Calculated properties

Formula & Case & Theory & Remark & Result \\
\hline
interstitial C at the asymmetric 52.2° grain boundary (3 -4 0)/(2 -11 10) (Σ75) in fcc Ir & site ranked 3 of 160 from the most stable by a learned potential, 0.9 solute atoms per nm² & r2SCAN + Landauer transport & this method missed its lab check on pure metals' clean boundaries & ΔRA relative to the clean boundary 0.002 fΩ m²; specific resistance (resistance × area) 0.589 fΩ m²; mean electron reflection probability for incidence from the (3 $\bar{4}$ 0) grain 54.7 %; mean electron reflection probability for incidence from the (2 $\bar{1}$1 10) grain 54.0 %; area-normalised Landauer conductance, G/A 0.9236 ×10¹⁵ S/m² \\
O at the Σ9 symmetric tilt GB in fcc Cu with boundary plane (114) and tilt axis [1$\bar{1}$0] & interstitial, 0.92 solute atoms/nm² & PBEsol + Landauer transport & the same calculation in r2SCAN missed its lab check on pure metals' clean boundaries; a lower structure may exist; may not be converged & ΔRA relative to the clean boundary 0.101 fΩ m²; specific resistance (resistance × area) 0.219 fΩ m²; average probability of electron reflection 19.9 %; area-normalised Landauer conductance, G/A 0.9092 ×10¹⁵ S/m² \\
Sn at the Σ3 (111)[1$\bar{1}$0] STGB in bcc Mo & substitutional (Mo replaced), solute loading 1.45 atoms per nm² & r2SCAN + Landauer transport & this method missed its lab check on pure metals' clean boundaries; may not be converged & ΔRA relative to the clean boundary 0.076 fΩ m²; specific resistance (resistance × area) 0.863 fΩ m²; average probability of electron reflection 51.1 %; area-normalised Landauer conductance, G/A 0.5916 ×10¹⁵ S/m² \\
Ni on the Ru site at the Σ3 (112)[1$\bar{1}$0] symmetric tilt grain boundary of CsCl-type RuAl & 2.29 solute atoms/nm² & r2SCAN + Landauer transport & this method missed its lab check on pure metals' clean boundaries; the solute hardly binds there; the solute's site lies off the boundary plane; may not be converged & ΔRA relative to the clean boundary 0.198 fΩ m²; specific resistance (resistance × area) 0.853 fΩ m²; average probability of electron reflection 53.8 %; area-normalised Landauer conductance, G/A 0.6311 ×10¹⁵ S/m² \\
Co at the Σ5 (210)[001] symmetric tilt grain boundary in fcc Rh & substituting for Rh, 6.19 solute atoms per nm² & r2SCAN + Landauer transport & this method missed its lab check on pure metals' clean boundaries; what a magnetic solute adds depends strongly on the functional; may not be converged & ΔRA relative to the clean boundary 0.266 fΩ m²; specific resistance (resistance × area) 0.575 fΩ m²; average probability of electron reflection 57.5 %; area-normalised Landauer conductance, G/A 1.001 ×10¹⁵ S/m² \\
C interstitial solute at the 22° (10 $\bar{9}$ $\bar{1}$ 7)/(5 $\bar{1}$1 6 7) asymmetric GB in hcp-Ru & number 20 of 101 candidate sites, most stable first, ranked by a machine-learned force field, solute areal density 0.84 nm⁻² & LAK + Landauer transport & the same calculation in r2SCAN missed its lab check on pure metals' clean boundaries & ΔRA relative to the clean boundary 0.003 fΩ m²; specific resistance (resistance × area) 0.667 fΩ m²; mean electron reflection probability for incidence from the (10 $\bar{9}$ $\bar{1}$ 7) grain 50.9 %; mean electron reflection probability for incidence from the (5 $\bar{1}$1 6 7) grain 52.1 %; area-normalised Landauer conductance, G/A 0.7722 ×10¹⁵ S/m² \\
interstitial boron at the Σ3 (112)[1$\bar{1}$0] symmetric tilt grain boundary in NiAl with the CsCl structure & 1.24 solute atoms/nm² & PBEsol + Landauer transport & the same calculation in r2SCAN missed its lab check on pure metals' clean boundaries; may not be converged & ΔRA relative to the clean boundary 0.099 fΩ m²; specific resistance (resistance × area) 0.379 fΩ m²; average probability of electron reflection 28.5 %; area-normalised Landauer conductance, G/A 0.7514 ×10¹⁵ S/m² \\